{"formula": "hydroxylated monoclinic HfO2(-111) surface (2.3 terminal OH/nm², 2.3 bridging OH/nm²)", "case": "surface Hf atom (bonded to 6 O, and to I of the adsorbate; 1.5 Å below the adsorbate-free surface's top heavy atom) beside reacted HI (split into I (on Hf) and H (on O)), at a coverage of 0.76/nm²", "xc": "r²SCAN ΔSCF on r²SCAN+rVV10 geometries", "remark": "its lab check passed, but had no case like this; its calibration, in a metal, may not carry over; other products may be lower; less sure for a transition metal in a compound", "binding energy Eb of the hafnium 4f7/2 level with respect to the vacuum level of the surface without adsorbates (calibrated to one measured line) [eV]": 21.34}